Crystal, Symmetry, System, experimental value, Theory, Result
D022-TiGa3, I4/mmm, -2% uniaxial strain along [110], "unstrained TiGa3 (tetragonal, I4/mmm): band gap = 0 eV (a metal, no gap)", GGA-PBE, calculated band gap 0.00 eV
PdPt2Ni9, P4/mmm, -, -, PET-OMat-S (machine-learned potential), volume 12.1 Å³/atom
CoPd, "P-6m2, #187", +1.5% strain applied along the [0001] axis, unstrained CoPd (phase not stated): saturation moment per atom = 1.16 μB, GGA-PBE, net magnetic moment 1.14 μB/atom
ordered Hf0.25Zr0.75O2, "Amm2, #38", +1.5% strain applied along the [010] axis, -, HSE06@PBE, calculated band gap 6.08 eV